| compound | method | valence-band offset (CaMoO₄ minus Sr₂Sn) [eV] | conduction-band offset (CaMoO₄ minus Sr₂Sn) [eV] |
|---|---|---|---|
| CaMoO₄(001) [I4₁/a]/Sr₂Sn(100) [Pnma] | r2SCAN+rVV10 with HSE06 band edges | -4.54 | -0.24 |